Simulation summary

1. trigonal Zn3SSeTe in P3m1: DFT-r2SCAN unit-cell edge length a 4.045 Å, c lattice constant 19.91 Å, D_calc 5.117 g/cm^3, average distance from each atom to its closest neighbor 2.442 Å
2. TaNb4N5 in P-6m2, +1.5% biaxial strain in the (0001) plane, other dimensions held: PW91 mean density of states in a window of roughly ±0.2 eV centred on EF 0.111 states/eV per atom
3. cubic LaAlO3 in Pm-3m: DFT-PBEsol static dielectric constant ε0 34.7; vs experimental value: LaAlO3 (rhombohedral perovskite, R-3c): static permittivity 23.4 (ceramic, 298 K, microwave frequency)
4. rhombohedral In3AlO6 in R3, +1.6% biaxial strain in the (0001) plane: DFT (LDA) theoretical Eg 1.73 eV